Relaxed structures from a DFT study of Ge on Sb's site at the Sb core of the 90° Shockley partial in GaSb (F-43m)

They can include metastable forms and reference structures, such as a clean host or a free molecule. Learned potentials proposed many of the starting structures, and made any amorphous part.

The defect in the dipole's cell (Ga288GeSb287), relaxed in r2SCAN:
576
Lattice="21.2393 -21.3152 0.0118 23.7565 21.3152 -0.032 0 0 17.3492" pbc="T T T"
Sb 22.115 -18.206 0.012
Ga 24.592 -17.308 0.011
Sb 24.485 -14.65 0.008
Sb 16.967 -14.643 0.01
Ga 19.475 -13.753 0.012
Ga 26.953 -13.715 0.002
Sb 11.881 -11.097 0.02
Sb 19.44 -11.089 0.009
Sb 26.922 -11.072 0
Ga 21.949 -10.206 0.005
Sb 29.439 -7.553 -0.005
Sb 21.984 -7.545 0.006
Ga 24.492 -6.655 0.002
Ga 31.932 -6.674 0.017
Ga 9.306 -6.621 0.016
Ga 16.983 -6.645 0
Sb 39.195 -4.093 -0.012
Sb 9.214 -3.954 0.018
Sb 24.613 -3.994 0.002
Sb 32.022 -4.025 0.018
Ga 4.147 -3.103 0.018
Ga 19.657 -3.107 0
Ga 27.125 -3.097 -0.005
Sb 20.013 -0.459 0.001
Ga 1.222 0.449 0.033
Sb 38.341 3.046 0.003
Sb 22.859 3.104 -0.004
Sb 15.52 3.233 -0.001
Ga 25.385 4.009 -0.005
Ga 40.83 4.009 -0.011
Ga 17.999 4.056 0
Sb 33.097 6.604 0.024
Sb 18.069 6.689 0.006
Sb 25.504 6.668 -0.002
Ga 28.028 7.546 0.001
Ga 35.626 7.522 -0.006
Ga 20.554 7.566 -0.003
Sb 13.124 10.184 -0.016
Sb 20.576 10.213 0.002
Sb 28.066 10.212 -0.002
Ga 15.609 11.052 0.027
Ga 23.063 11.109 -0.007
Ga 30.584 11.097 0.012
Sb 23.022 13.766 -0.009
Sb 30.557 13.768 -0.005
Ga 18.049 14.585 -0.012
Ga 25.515 14.656 -0.012
Sb 25.406 17.315 -0.018
Ga 20.393 18.182 -0.015
Sb 3.766 -0.446 0.098
Ga 8.597 0.432 0.079
Ga 33.091 3.91 0.065
Sb 15.579 13.687 0.071
Ga 34.496 -3.084 0.208
Ga 14.951 0.673 0.337
Ge 34.995 -0.7 0.709
Ga 12.66 0.661 1.338
Sb 37.494 -0.652 1.879
Sb 13.229 -3.859 2.004
Sb 11.878 3.153 2.024
Sb 30.626 -11.097 2.145
Ga 13.174 -6.549 2.095
Ga 15.859 -3.045 2.142
Sb 31.141 -0.503 2.113
Ga 26.286 0.458 2.09
Ga 42.499 0.463 2.139
Ga 7.03 4.056 2.121
Ga 14.29 4.146 2.133
Ga 9.416 7.59 2.098
Ga 24.117 18.194 2.148
Sb 18.38 -18.198 2.176
Ga 20.869 -17.296 2.181
Sb 20.745 -14.642 2.176
Sb 28.186 -14.621 2.153
Ga 15.65 -13.797 2.178
Ga 23.238 -13.756 2.173
Sb 15.65 -11.107 2.17
Sb 23.198 -11.1 2.17
Ga 33.126 -10.282 2.159
Ga 10.624 -10.164 2.192
Ga 18.172 -10.208 2.18
Ga 25.688 -10.202 2.171
Sb 33.114 -7.658 2.164
Sb 25.716 -7.551 2.169
Sb 10.636 -7.465 2.18
Sb 18.212 -7.534 2.186
Ga 20.74 -6.658 2.177
Ga 28.211 -6.671 2.159
Sb 5.455 -3.967 2.195
Sb 20.868 -3.993 2.184
Sb 28.312 -4.017 2.16
Ga 30.806 -3.153 2.171
Ga 37.982 -3.238 2.168
Ga 23.396 -3.094 2.168
Ga 7.964 -3.022 2.23
Sb 16.413 -0.429 2.243
Sb 23.733 -0.443 2.15
Ga 18.906 0.448 2.202
Ga 5.078 0.457 2.248
Sb 4.592 3.102 2.17
Sb 19.152 3.104 2.172
Sb 26.643 3.106 2.15
Ga 36.915 3.851 2.157
Ga 21.65 4.001 2.168
Ga 29.217 3.963 2.155
Sb 29.3 6.64 2.161
Sb 36.883 6.564 2.152
Sb 21.767 6.657 2.167
Sb 14.352 6.757 2.17
Ga 31.845 7.503 2.205
Ga 16.848 7.562 2.175
Ga 24.266 7.561 2.166
Sb 16.853 10.195 2.19
Sb 24.306 10.222 2.165
Sb 31.87 10.2 2.179
Ga 19.331 11.09 2.171
Ga 26.812 11.115 2.165
Sb 19.287 13.736 2.169
Sb 26.788 13.779 2.161
Ga 21.762 14.638 2.161
Ga 29.297 14.681 2.167
Sb 21.648 17.291 2.151
Sb 23.767 20.853 2.157
Ga 35.583 -6.792 2.273
Sb 34.293 2.969 2.272
Sb 35.543 -4.168 2.358
Sb 7.67 -0.358 2.414
Ga 33.657 0.344 2.465
Sb 12.67 -0.378 3.871
Ga 38.606 0.419 4.133
Ga 12.077 -2.975 4.226
Sb 41.202 -0.463 4.24
Ga 29.896 0.439 4.225
Ga 10.674 4.106 4.223
Sb 22.122 -18.204 4.349
Sb 16.963 -14.658 4.34
Sb 24.476 -14.655 4.342
Ga 19.473 -13.765 4.342
Ga 26.956 -13.766 4.336
Sb 19.444 -11.102 4.341
Sb 26.905 -11.12 4.335
Ga 14.392 -10.161 4.328
Ga 21.952 -10.216 4.339
Ga 29.388 -10.25 4.32
Sb 21.989 -7.556 4.338
Sb 29.383 -7.618 4.328
Sb 14.411 -7.465 4.303
Ga 31.883 -6.841 4.331
Ga 24.492 -6.656 4.334
Sb 31.887 -4.227 4.324
Sb 24.615 -3.999 4.33
Ga 19.623 -3.085 4.348
Ga 27.122 -3.107 4.323
Sb 27.401 -0.453 4.296
Ga 1.242 0.457 4.327
Sb 15.44 3.102 4.278
Sb 22.874 3.105 4.333
Sb 38.307 3.076 4.304
Sb 8.203 3.226 4.323
Ga 17.927 3.985 4.334
Ga 25.402 4.004 4.322
Ga 40.826 3.994 4.302
Sb 18.038 6.64 4.342
Sb 10.654 6.735 4.253
Sb 25.52 6.67 4.328
Ga 20.528 7.533 4.334
Ga 35.628 7.502 4.33
Ga 13.129 7.601 4.336
Ga 28.044 7.559 4.325
Sb 13.118 10.224 4.34
Sb 20.561 10.186 4.334
Sb 28.091 10.234 4.327
Ga 23.048 11.093 4.334
Ga 30.614 11.143 4.337
Sb 23.011 13.75 4.33
Sb 30.622 13.833 4.329
Ga 18.049 14.605 4.344
Ga 25.502 14.642 4.326
Sb 25.384 17.299 4.319
Ga 20.4 18.204 4.313
Ga 24.599 -17.305 4.35
Sb 11.882 -11.11 4.353
Ga 16.957 -6.608 4.352
Ga 9.389 -6.5 4.357
Sb 39.206 -4.064 4.351
Sb 17.049 -3.934 4.362
Sb 9.413 -3.788 4.359
Ga 4.115 -3.117 4.351
Sb 3.753 -0.457 4.351
Sb 19.994 -0.438 4.422
Ga 15.155 0.43 4.392
Ga 22.545 0.453 4.358
Sb 30.445 3.058 4.35
Ga 33.073 3.872 4.444
Sb 33.097 6.577 4.399
Ga 15.619 11.04 4.366
Sb 15.597 13.667 4.402
Ga 34.3 -3.281 4.537
Ga 8.785 0.659 4.685
Sb 33.811 -0.684 5.01
Ga 11.069 0.648 5.692
Sb 31.172 -0.667 6.25
Sb 37.668 -0.504 6.414
Ga 42.477 0.451 6.407
Sb 11.822 3.138 6.372
Ga 9.427 7.575 6.442
Sb 18.351 -18.207 6.509
Ga 20.849 -17.31 6.515
Sb 20.734 -14.652 6.516
Sb 28.185 -14.612 6.521
Ga 23.23 -13.768 6.514
Ga 15.698 -13.748 6.508
Sb 15.672 -11.075 6.493
Sb 23.187 -11.11 6.512
Sb 30.63 -11.103 6.486
Ga 10.625 -10.171 6.521
Ga 18.192 -10.198 6.507
Ga 25.677 -10.219 6.502
Ga 33.117 -10.249 6.521
Sb 25.699 -7.568 6.505
Sb 33.109 -7.623 6.529
Sb 10.635 -7.473 6.522
Sb 18.23 -7.534 6.502
Ga 20.754 -6.657 6.505
Ga 28.193 -6.707 6.5
Ga 13.169 -6.554 6.492
Sb 28.261 -4.064 6.501
Sb 5.428 -4.001 6.51
Sb 20.883 -3.998 6.501
Sb 13.218 -3.861 6.48
Ga 30.753 -3.267 6.474
Ga 37.959 -3.168 6.505
Ga 23.411 -3.1 6.501
Ga 7.925 -3.049 6.507
Sb 23.763 -0.452 6.513
Ga 26.276 0.474 6.489
Sb 4.591 3.116 6.51
Sb 19.129 3.093 6.507
Sb 26.626 3.119 6.501
Ga 14.307 4.005 6.463
Ga 21.641 3.987 6.497
Ga 29.18 3.999 6.49
Ga 37.036 3.974 6.514
Ga 7.041 4.068 6.52
Sb 21.76 6.649 6.502
Sb 36.947 6.647 6.497
Sb 14.33 6.655 6.485
Sb 29.287 6.665 6.503
Ga 16.817 7.528 6.511
Ga 24.264 7.546 6.496
Ga 31.826 7.534 6.534
Sb 16.841 10.17 6.532
Sb 24.303 10.207 6.499
Sb 31.863 10.219 6.513
Ga 19.326 11.061 6.502
Ga 26.809 11.095 6.497
Sb 19.295 13.707 6.497
Sb 26.777 13.759 6.493
Ga 21.76 14.644 6.496
Ga 29.283 14.653 6.491
Sb 21.651 17.303 6.485
Ga 24.123 18.206 6.487
Sb 23.79 20.869 6.461
Ga 35.597 -6.797 6.581
Ga 15.812 -3.007 6.554
Sb 7.333 -0.433 6.613
Ga 4.852 0.453 6.557
Ga 18.679 0.451 6.581
Sb 34.518 3.045 6.629
Sb 35.563 -4.17 6.651
Sb 16.075 -0.347 6.737
Ga 35.231 0.464 6.924
Sb 11.067 -0.411 8.204
Ga 30.16 0.443 8.541
Ga 38.898 0.431 8.54
Sb 14.445 -7.516 8.639
Ga 11.716 -3.005 8.552
Sb 27.566 -0.457 8.595
Sb 41.383 -0.468 8.622
Sb 30.48 3.088 8.635
Ga 10.688 4.086 8.558
Sb 10.646 6.714 8.609
Ga 13.132 7.557 8.649
Sb 22.113 -18.207 8.686
Ga 24.59 -17.309 8.686
Sb 24.483 -14.652 8.682
Sb 16.968 -14.64 8.684
Ga 19.477 -13.751 8.687
Ga 26.951 -13.718 8.677
Sb 11.882 -11.1 8.694
Sb 19.441 -11.087 8.683
Sb 26.918 -11.076 8.674
Ga 14.404 -10.195 8.667
Ga 21.95 -10.206 8.68
Ga 29.411 -10.207 8.655
Sb 29.428 -7.563 8.67
Sb 21.985 -7.545 8.681
Ga 24.493 -6.655 8.677
Ga 31.92 -6.698 8.691
Ga 9.306 -6.622 8.691
Ga 16.983 -6.646 8.674
Sb 39.202 -4.1 8.653
Sb 9.214 -3.955 8.693
Sb 17.107 -3.984 8.669
Sb 24.616 -3.993 8.677
Sb 31.968 -4.049 8.691
Ga 4.146 -3.102 8.692
Ga 19.658 -3.108 8.675
Ga 27.129 -3.097 8.668
Sb 20.015 -0.459 8.674
Ga 1.22 0.449 8.706
Ga 22.53 0.456 8.656
Sb 8.267 3.11 8.658
Sb 22.86 3.104 8.67
Sb 38.344 3.059 8.675
Sb 15.52 3.233 8.674
Ga 33.083 3.9 8.742
Ga 25.387 4.008 8.668
Ga 40.839 4.013 8.662
Ga 17.998 4.057 8.675
Sb 33.101 6.597 8.697
Sb 18.068 6.691 8.68
Sb 25.505 6.667 8.672
Ga 28.029 7.545 8.675
Ga 35.63 7.517 8.666
Ga 20.553 7.566 8.671
Sb 13.124 10.184 8.658
Sb 20.575 10.213 8.676
Sb 28.066 10.21 8.672
Ga 15.609 11.049 8.702
Ga 23.063 11.109 8.667
Ga 30.585 11.093 8.685
Sb 15.581 13.685 8.745
Sb 23.022 13.766 8.664
Sb 30.558 13.766 8.669
Ga 18.053 14.575 8.659
Ga 25.515 14.657 8.663
Sb 25.406 17.316 8.656
Ga 20.398 18.181 8.657
Sb 3.765 -0.446 8.772
Ga 8.596 0.432 8.754
Ga 34.47 -3.261 8.87
Ga 14.951 0.673 9.011
Sb 34.984 -0.68 9.37
Ga 12.66 0.662 10.012
Sb 37.625 -0.658 10.587
Sb 13.229 -3.86 10.678
Sb 11.878 3.153 10.699
Sb 28.186 -14.621 10.828
Ga 23.239 -13.756 10.848
Sb 15.649 -11.108 10.846
Sb 23.198 -11.1 10.845
Sb 30.626 -11.097 10.82
Ga 33.127 -10.282 10.835
Ga 25.688 -10.202 10.846
Sb 33.114 -7.657 10.842
Sb 25.716 -7.55 10.844
Ga 28.211 -6.672 10.837
Ga 13.174 -6.55 10.769
Sb 28.308 -4.016 10.838
Ga 38 -3.273 10.844
Ga 23.397 -3.094 10.842
Ga 15.859 -3.046 10.816
Sb 31.12 -0.501 10.802
Sb 23.734 -0.444 10.823
Ga 26.287 0.458 10.764
Ga 42.5 0.468 10.817
Sb 4.591 3.102 10.844
Sb 19.152 3.104 10.846
Sb 26.643 3.106 10.825
Ga 36.932 3.852 10.843
Ga 21.65 4.001 10.842
Ga 29.217 3.963 10.835
Ga 7.029 4.056 10.795
Ga 14.29 4.146 10.807
Sb 29.3 6.64 10.836
Sb 36.883 6.564 10.83
Sb 21.766 6.658 10.841
Sb 14.352 6.757 10.844
Ga 9.416 7.59 10.773
Ga 24.266 7.561 10.84
Sb 24.306 10.222 10.839
Ga 19.331 11.088 10.845
Ga 26.812 11.114 10.839
Sb 19.288 13.734 10.845
Sb 26.788 13.779 10.835
Ga 21.763 14.637 10.836
Ga 29.297 14.681 10.841
Sb 21.648 17.29 10.826
Ga 24.118 18.194 10.823
Sb 23.767 20.853 10.833
Sb 18.379 -18.195 10.853
Ga 20.87 -17.295 10.857
Sb 20.746 -14.642 10.852
Ga 15.653 -13.798 10.854
Ga 10.624 -10.166 10.867
Ga 18.173 -10.209 10.854
Sb 10.636 -7.466 10.854
Sb 18.212 -7.534 10.861
Ga 20.74 -6.658 10.852
Sb 5.455 -3.968 10.869
Sb 20.868 -3.993 10.858
Ga 30.806 -3.157 10.868
Ga 7.964 -3.022 10.904
Sb 16.413 -0.429 10.917
Ga 18.906 0.447 10.875
Ga 5.077 0.457 10.923
Ga 31.846 7.498 10.881
Ga 16.848 7.563 10.85
Sb 16.853 10.196 10.867
Sb 31.87 10.196 10.853
Ga 35.589 -6.806 10.956
Sb 34.29 3.002 10.971
Sb 35.554 -4.177 11.066
Sb 7.668 -0.359 11.088
Ga 33.569 0.429 11.322
Sb 12.67 -0.378 12.545
Ga 12.078 -2.975 12.9
Sb 41.211 -0.466 12.923
Ga 29.879 0.444 12.917
Ga 38.626 0.439 12.894
Ga 10.674 4.106 12.898
Sb 10.654 6.735 12.928
Sb 22.122 -18.203 13.024
Ga 24.599 -17.304 13.025
Sb 16.964 -14.655 13.018
Sb 24.477 -14.654 13.017
Ga 19.474 -13.763 13.018
Ga 26.956 -13.766 13.011
Sb 11.882 -11.11 13.029
Sb 19.444 -11.101 13.016
Sb 26.906 -11.119 13.01
Ga 14.392 -10.161 13.004
Ga 21.952 -10.216 13.014
Ga 29.389 -10.249 12.995
Sb 21.989 -7.555 13.013
Sb 29.385 -7.617 13.006
Sb 14.411 -7.466 12.977
Ga 31.886 -6.84 13.012
Ga 24.492 -6.656 13.011
Ga 16.957 -6.608 13.026
Ga 9.389 -6.5 13.031
Sb 31.89 -4.224 13.015
Sb 39.211 -4.071 13.04
Sb 24.614 -4 13.007
Sb 17.048 -3.935 13.036
Sb 9.413 -3.788 13.033
Ga 4.114 -3.117 13.026
Ga 19.622 -3.085 13.022
Ga 27.121 -3.108 13.005
Sb 3.752 -0.457 13.027
Sb 27.389 -0.453 12.975
Ga 1.241 0.458 13.004
Ga 22.544 0.454 13.031
Sb 15.44 3.102 12.952
Sb 22.873 3.105 13.007
Sb 30.442 3.06 13.032
Sb 38.31 3.088 12.999
Sb 8.203 3.226 12.998
Ga 17.927 3.985 13.008
Ga 25.401 4.005 12.997
Ga 40.831 3.998 12.983
Sb 18.038 6.639 13.017
Sb 25.52 6.67 13.002
Ga 20.528 7.533 13.008
Ga 35.628 7.502 13.011
Ga 13.129 7.601 13.011
Ga 28.044 7.559 13.001
Sb 13.118 10.224 13.017
Sb 20.561 10.186 13.009
Sb 28.091 10.234 13.002
Ga 15.619 11.04 13.044
Ga 23.048 11.093 13.008
Ga 30.614 11.143 13.01
Sb 23.011 13.75 13.005
Sb 30.622 13.833 13.002
Ga 18.052 14.599 13.022
Ga 25.502 14.642 13.001
Sb 25.384 17.299 12.994
Ga 20.403 18.199 12.99
Sb 19.993 -0.438 13.095
Ga 15.155 0.43 13.066
Sb 33.093 6.584 13.082
Sb 15.598 13.667 13.091
Ga 34.298 -3.271 13.244
Ga 33.071 3.883 13.158
Ga 8.785 0.659 13.359
Sb 33.831 -0.676 13.8
Ga 11.069 0.648 14.366
Sb 31.152 -0.674 14.936
Sb 11.822 3.138 15.046
Sb 37.622 -0.51 15.117
Ga 42.476 0.45 15.099
Ga 14.307 4.005 15.137
Ga 9.427 7.576 15.117
Sb 23.79 20.868 15.139
Sb 18.353 -18.208 15.189
Ga 20.849 -17.31 15.191
Sb 20.734 -14.652 15.191
Sb 28.185 -14.611 15.196
Ga 15.694 -13.75 15.186
Ga 23.23 -13.768 15.189
Sb 15.67 -11.077 15.169
Sb 23.187 -11.111 15.187
Sb 30.631 -11.101 15.162
Ga 10.624 -10.169 15.197
Ga 18.191 -10.199 15.182
Ga 25.677 -10.219 15.177
Ga 33.118 -10.247 15.197
Sb 25.698 -7.569 15.181
Sb 33.112 -7.622 15.207
Sb 10.635 -7.472 15.196
Sb 18.229 -7.535 15.177
Ga 20.752 -6.658 15.18
Ga 28.192 -6.708 15.177
Ga 13.169 -6.554 15.167
Sb 28.261 -4.066 15.181
Sb 5.429 -4.001 15.184
Sb 20.88 -3.999 15.176
Sb 13.218 -3.861 15.155
Ga 30.754 -3.275 15.173
Ga 37.954 -3.164 15.186
Ga 23.408 -3.1 15.177
Ga 7.926 -3.049 15.181
Ga 15.812 -3.006 15.228
Sb 23.756 -0.452 15.188
Ga 4.853 0.454 15.231
Ga 26.265 0.475 15.168
Sb 4.592 3.116 15.184
Sb 19.129 3.093 15.181
Sb 26.623 3.12 15.177
Ga 21.641 3.987 15.172
Ga 29.178 3.999 15.174
Ga 37.019 3.969 15.207
Ga 7.041 4.068 15.194
Sb 21.76 6.649 15.176
Sb 36.943 6.643 15.178
Sb 14.331 6.654 15.159
Sb 29.285 6.666 15.179
Ga 16.818 7.527 15.185
Ga 24.265 7.546 15.171
Ga 31.822 7.542 15.216
Sb 16.842 10.169 15.209
Sb 24.303 10.207 15.174
Sb 31.861 10.225 15.188
Ga 19.326 11.062 15.178
Ga 26.809 11.096 15.171
Sb 19.295 13.708 15.178
Sb 26.777 13.759 15.167
Ga 21.76 14.643 15.171
Ga 29.283 14.653 15.165
Sb 21.651 17.302 15.164
Ga 24.123 18.206 15.162
Ga 35.594 -6.779 15.264
Sb 7.334 -0.433 15.287
Ga 18.679 0.451 15.255
Sb 34.515 3.012 15.323
Sb 35.555 -4.152 15.364
Sb 16.075 -0.347 15.411
Ga 35.194 0.423 15.826
Sb 11.068 -0.411 16.878
Ga 11.716 -3.005 17.227
Ga 30.149 0.439 17.222
Ga 38.87 0.405 17.242
Ga 10.688 4.086 17.233
Ga 14.403 -10.194 17.342
Ga 29.415 -10.199 17.33
Sb 14.445 -7.514 17.313
Sb 17.106 -3.983 17.344
Sb 27.558 -0.456 17.269
Sb 41.366 -0.47 17.302
Ga 22.528 0.457 17.333
Sb 8.267 3.11 17.333
Sb 30.484 3.086 17.31
Sb 10.646 6.714 17.284
Ga 13.133 7.557 17.324
